[r2SCAN with HSE06 band edges] polar orthorhombic zirconium(IV) oxide, C_{Zr} (remark: the carriers may be the host's own; a charge may not be stable; a further charge may be stable): highest thermodynamically stable charge state = 4 e
[HSE06 hybrid DFT] β-trisilicon tetranitride [#176], Cr_{Si} (remark: this method missed its lab check): highest thermodynamically stable charge state = 1 e, lowest stable net charge = -2 e